PET-MAD-S 1.6 (machine-learned potential) run on ordered Ba₀.₅Sr₀.₅F₂ [R3̄m, no. 166] finished: shear modulus (Hill average) = 30.80 GPa, Young's modulus (Hill average) = 79.99 GPa, elastic constant C11 = 104.9 GPa, elastic constant C12 = 46.99 GPa, elastic constant C13 = 45.17 GPa, elastic constant C33 = 111.0 GPa
BLYP run on ordered CuAl₀.₅Ga₀.₅O₂ [P3̄m1, no. 164] finished: shear modulus (Hill average) = 63.67 GPa, Young's modulus (Hill average) = 166.7 GPa, elastic constant C11 = 227.7 GPa, elastic constant C12 = 71.50 GPa, elastic constant C13 = 79.39 GPa